Simulation summary

## CoAgAl₃ (P3m1, #156), aluminum-site gallium (8-fold site), 1 out of 18
HSE results
substitution energy: 0.25 eV

## VNbO₄ (C2/m, #12), (001) slab, 6.2 Å thick film
HSE results
electron affinity: 2.95 eV

## TiV₅W₂ (I4/mmm, #139), titanium-site hafnium, 1 out of 4
rev-vdW-DF2 results
remark: doubtful: it includes the strain energy of another functional's geometry
substitution energy: 0.46 eV

## Fe5Pt4Ni7 (Pmmm), Al substituting for Fe (site 2 of 3), 20% Al
BLYP results
density of states within about 0.4 eV of the Fermi level: 0.850 states/eV per atom
spin polarisation near the Fermi level: -53.75 %
net spin moment of the cell: 17.32 μB
largest spin moment on one atom: 3.071 μB